{"formula": "TaNi₆Zn", "sg": "P6̄m2", "case": "neutral antisite zinc on the nickel sublattice (site 1 of 2), supercell size: 24 atoms, reference: pure elements", "xc": "DFT (PBEsol)", "formation energy [eV]": 0.20}
{"formula": "InSbCl₆", "sg": "P312", "case": "neutral antimony self-interstitial, supercell size: 24 atoms, reference: pure elements", "xc": "HSE06+D3(BJ)", "remark": "doubtful: it includes the strain energy of another functional's geometry", "formation energy [eV]": 1.99}